According to DFT (LDA), substitutional copper on the manganese site in Rh2MnS4 (space group No. 141) (1 out of 4) has a net spin moment of the cell of 4 μB and a largest spin moment on one atom of 4.048 μB.